First-principles data

Ca2SnSe3 [Immm], (011) surface, ending in half a plane of Sn over Se, from the bulk band edges by r2SCAN+rVV10 => ionization energy 4.51 eV
CaMn₂P₂(1 0 3) slab [I4/mmm, no. 139], outermost layer Mn, subsurface P, from the bulk band edges by hybrid DFT (HSE06) => ionization energy 4.00 eV
La₆MoO₁₂(213̄1) slab [R3̄, no. 148], outermost layer O, subsurface O and 2 O, from the bulk band edges by DFT (r2SCAN) => ionization energy 5.74 eV
Zn₄Se₃S(112̄0) slab [R3m, no. 160], outermost layer Zn₄Se₃S, subsurface Zn₄Se₃S, from the bulk band edges by DFT (r2SCAN) => ionization energy 5.93 eV
pseudobrookite ferric titanate(1 1 0) slab, outermost layer 2 O, subsurface O, from the bulk band edges by r2SCAN+U => ionization energy 6.49 eV
strontium manganite (SrMnO₃) [C222₁, no. 20], (0 0 1) slab, outermost layer half a plane of SrO, subsurface O and Mn, from the bulk band edges by r2SCAN+U => ionization energy 6.08 eV
PdSiS3 [C2/m], (001) surface, ending in S over Si, from the bulk band edges by r2SCAN+rVV10 => ionization energy 6.18 eV
K₆Co₂O₇(0 0 1) slab [P2₁/c, no. 14], outermost layer O, subsurface K and CoO, from the bulk band edges by r2SCAN+U => ionization energy 4.23 eV
MgHg₄S₅(1 0 0) slab [I4̄m2, no. 119], outermost layer MgHg₄S₅, subsurface MgHg₄S₅, from the bulk band edges by r2SCAN+rVV10 => ionization energy 5.94 eV
CdZn₂O₃(3 3 1̄) slab [Cc, no. 9], outermost layer O, subsurface CdZn₂O, from the bulk band edges by hybrid DFT (HSE06) => ionization energy 6.77 eV
thallium hexachloroplatinate (Tl₂PtCl₆) [Fm3̄m, no. 225], (3 3 1) slab, outermost layer 2 Cl (out of TlCl₃), subsurface TlCl (out of TlCl₃) and Pt, from the bulk band edges by r2SCAN+rVV10 => ionization energy 7.25 eV
copper selenophosphate (Cu₃PSe₄) [Pmn2₁, no. 31], (1 0 0) slab, outermost layer CuPSe₂, subsurface Cu₂Se₂, from the bulk band edges by DFT (r2SCAN) => ionization energy 5.48 eV
aluminum niobate (AlNbO₄) [P2/c, no. 13], (1 1 1) slab, outermost layer O, subsurface O and O, from the bulk band edges by hybrid DFT (HSE06) => ionization energy 8.43 eV
IrP₃O₉(0 0 1) slab [P1̄, no. 2], outermost layer half a plane of Ir, subsurface O, from the bulk band edges by hybrid DFT (HSE06) => ionization energy 6.92 eV
LiCaUF₈(1 0 1) slab [I4̄, no. 82], outermost layer F, subsurface Li, from the bulk band edges by hybrid DFT (HSE06) => ionization energy 9.37 eV
LiEu₄(CN₂)₃I₃(112̄1) slab [P6₃/mmc, no. 194], outermost layer N, subsurface I, from the bulk band edges by DFT (r2SCAN) => ionization energy 2.87 eV